DFT results

[SevenNet-l3i5 (machine-learned potential)] Mg2YBiO6 (space group R3): lowest optical-branch frequency at the BZ center (negative for an imaginary mode) = 154.4 cm^-1
[r²SCAN] hexagonal Ir2PbGa2 (space group P63/mmc, no. 194): D_calc = 13.03 g/cm³, mean NN distance = 2.574 angstrom, lattice parameter a = 3.981 angstrom, c = 13.57 angstrom, ⟨d_NN⟩ (Ir site, 8-fold coordination) = 2.717 angstrom